Computed values

Calculations on Al9EuNi3 (space group R32, No. 155) with PBE+U yield an energy of formation of -0.44 eV per atom.